SrMgO4 in #5
functional: DFT (PBEsol)
calculated Eg: 2.78 eV

Ga7P2As4Sb in #160, at a pressure of 4 GPa
functional: hybrid DFT (HSE06)
calculated Eg: 0.74 eV

CsCl-type strontium monoxide
functional: hybrid DFT (HSE06)
calculated Eg: 4.28 eV
experiment: SrO (Fm-3m): band gap = 6.0 eV

SO3 (sulfur(VI) oxide) in #114, at a pressure of 1 GPa
functional: PBEsol+D3
calculated Eg: 5.93 eV

Zr3TiO8 in P-43m, at 5 GPa
functional: DD-r2SCANH
calculated Eg: 5.63 eV

Ca5Bi2O2 in #123
functional: SCAN
calculated Eg: 0.78 eV

ScHf3C2S2 in #156
functional: mBEEF
calculated Eg: 0.00 eV

C26H12Br4GaS14 in #11, ε_biax = +1.6% in the (001) plane
functional: HSE03
calculated Eg: 0.00 eV

Ni in Im-3m
functional: PBEsol+SOC
calculated Eg: 0.00 eV
experiment: Ni (phase not stated): band gap = 0 eV (a metal, no gap)

CoPd2NiGe8 in C2
functional: MS-B86bl
calculated Eg: 0.00 eV

CrPt2In in P4/mmm, -1.2% biaxial strain in the (001) plane
functional: r2SCANh
calculated Eg: 0.00 eV

C6H18Cr2N12 in #148
functional: hybrid DFT (HSE06)
calculated Eg: 4.68 eV